Q: What does GGA-PBE give for a neutral Mo-on-P antisite (site 4 of 5) in TaWMo3P5 in P3m1 (30-atom cell)?
A: The average DOS within approximately ±0.4 eV of the Fermi level is 0.401 states/eV per atom.

Q: What does GFN1-xTB (tight binding) give for ordered Ge0.875Si0.125 in R3?
A: The average DOS within approximately ±0.4 eV of the Fermi level is 0.196 states/eV per atom.

In experiments on Fe (Im-3m), the ordered moment is 2.175 μB (α, for Fe, 300 K, spin moment).
Task: estimate the r²SCAN result for bcc Fe in Im-3m.
Answer: average DOS within approximately ±0.4 eV of the Fermi level 0.715 states/eV per atom, spin polarization near E_F -37.09 % and largest local spin magnetic moment μ_spin 2.679 μB

Task: estimate the optB88-vdW result for gallium at the germanium position (GaGe) (next to 6 Ge, 2 Ti and 4 W) in WTiGe2 in Pmm2 (6.25% Ga-doped).
Answer: average DOS within approximately ±0.4 eV of the Fermi level 0.481 states/eV per atom

Q: What does GGA-PBEsol give for Al substituting for In (next to 1 Au, 10 Co and 3 In) in Co7AuIn4 in P2/m (1 in 8)?
A: The average DOS within approximately ±0.4 eV of the Fermi level is 1.155 states/eV per atom, the spin polarization near E_F is -54.03 %, the total spin moment per cell is 14.4 μB and the largest local spin magnetic moment μ_spin is 1.894 μB.

Task: estimate the DFT-LDA result for Ta substituting for V in rock-salt VC in Fm-3m (1 in 16).
Answer: average DOS within approximately ±0.4 eV of the Fermi level 0.552 states/eV per atom

Task: estimate the GGA-PBEsol result for Ag substituting for Zn in NaZnSb in P4/nmm (1 in 8).
Answer: average DOS within approximately ±0.4 eV of the Fermi level 0.161 states/eV per atom

Q: What does GGA-PBE give for a neutral lead vacancy (VPb) in Au4PbBi in F-43m (24-atom host supercell)?
A: The average DOS within approximately ±0.4 eV of the Fermi level is 0.379 states/eV per atom.

Task: estimate the RPBE result for InAu2Bi in P-6m2.
Answer: average DOS within approximately ±0.4 eV of the Fermi level 0.351 states/eV per atom

Task: estimate the GGA-PBEsol result for nickel at the aluminum position (NiAl) (site 2 of 6) in ordered Ta0.5Nb0.5MoAl6 in Pmmm (8.33% Ni-doped).
Answer: average DOS within approximately ±0.4 eV of the Fermi level 0.425 states/eV per atom, spin polarization near E_F -7.58 %, total spin moment per cell 0.310 μB and largest local spin magnetic moment μ_spin 0.189 μB

Q: What does TPSS give for Ca2P in R-3m (at a (0001) biaxial strain of -1%)?
A: The average DOS within approximately ±0.4 eV of the Fermi level is 0.489 states/eV per atom.

Q: What does r²SCAN+rVV10 give for the neutral selenium self-interstitial (Se(i)) in TaMoSe3Te in P3m1 (24-atom host supercell) (remark: doubtful: the cells may differ in a second way, such as a distortion that only some of them made, so their differences needn't come from the stated change)?
A: The average DOS within approximately ±0.4 eV of the Fermi level is 0.320 states/eV per atom.

Task: estimate the GGA-PBE result for Ti3NbAl2C2 in P3m1.
Answer: average DOS within approximately ±0.4 eV of the Fermi level 0.380 states/eV per atom

Q: What does r²SCAN give for a neutral Sr vacancy (8-fold site) in Sr3Ir2O7 in Ccce (48-atom cell) (remark: doubtful)?
A: The average DOS within approximately ±0.4 eV of the Fermi level is 0.572 states/eV per atom.

Q: What does GGA-PBEsol give for bismuth at the molybdenum position (BiMo) in a sheet of molybdenum(IV) telluride (25% Bi-doped)?
A: The average DOS within approximately ±0.4 eV of the Fermi level is 0.430 states/eV per atom.

Task: estimate the RPBE result for a neutral silicon vacancy (VSi) in dinickel silicide in Fm-3m (24-atom host supercell).
Answer: average DOS within approximately ±0.4 eV of the Fermi level 0.441 states/eV per atom

Q: What does r²SCAN give for a neutral niobium vacancy (Vac(Nb)) in NbVO4 in I4_1md (36-atom host supercell)?
A: The average DOS within approximately ±0.4 eV of the Fermi level is 0.170 states/eV per atom, the spin polarization near E_F is 99.13 %, the total spin moment per cell is 7 μB and the largest local spin magnetic moment μ_spin is 1.311 μB.

Q: What does PBE+D3(BJ) give for arsenic at the sulfur position (AsS) in 2H-tantalum disulphide (site fraction 1/16)?
A: The average DOS within approximately ±0.4 eV of the Fermi level is 0.644 states/eV per atom.

Q: What does DFT-LDA give for ordered Sn0.375Si0.625 in P1?
A: The average DOS within approximately ±0.4 eV of the Fermi level is 0.178 states/eV per atom.

Task: estimate the WC result for ZnCuRh4O8 in F-43m.
Answer: average DOS within approximately ±0.4 eV of the Fermi level 0.389 states/eV per atom

Q: What does r²SCAN+D3(BJ) give for a neutral Nb-on-Ti antisite in NbTiS4 in P-6m2 (24-atom cell) (remark: doubtful: the cells may differ in a second way, such as a distortion that only some of them made, so their differences needn't come from the stated change)?
A: The average DOS within approximately ±0.4 eV of the Fermi level is 0.590 states/eV per atom.

Q: What does LAK give for NiSbS in P213?
A: The average DOS within approximately ±0.4 eV of the Fermi level is 0.447 states/eV per atom.

Q: What does optB88-vdW give for a neutral palladium antisite on the platinum site (PdPt) (site 2 of 2) in PtPd2NiSi4 in Pm (32-atom host supercell)?
A: The average DOS within approximately ±0.4 eV of the Fermi level is 0.280 states/eV per atom.

Q: What does DFT-LDA give for LiCu in P4/mmm?
A: The average DOS within approximately ±0.4 eV of the Fermi level is 0.319 states/eV per atom, the direction-averaged Drude plasma frequency is 7.772 eV, the basal-plane Drude plasma energy ħω_p is 8.082 eV, the intraband plasma frequency ω_p (E ∥ c) is 7.114 eV, the directionally averaged resistivity–mean free path product is 8.183 10⁻¹⁶ Ω m² and the basal-plane ρλ is 7.857 10⁻¹⁶ Ω m².